Simulation summary

At the r²SCAN+rVV10 level, single-layer phosphorene on a ZrSiSe electrode shows an unrelaxed work of separation W_sep of 0.304 J m-2, an interlayer spacing at the contact of 3.407 angstrom, a WF of the contact of 4.896 eV and a vacuum level change (sheet-covered minus bare surface) of -0.006 eV.

At the r²SCAN+rVV10 level, monolayer GeSe on ZrC(100) (remark: the sheet didn't stay whole) shows an unrelaxed work of separation W_sep of 0.871 J m-2, an interlayer spacing at the contact of 2.946 angstrom, a WF of the contact of 3.971 eV and a vacuum level change (sheet-covered minus bare surface) of 0.471 eV.